crystal	space group	theory	remark	energy of mixing from SnHfSiO6 and ZrHfSiO6 in the P2 structure [meV/atom]
monoclinic ZrSnHf2Si2O12	C2	GGA-PBEsol	doubtful: the cell and its end members may not have kept one structure	-2.054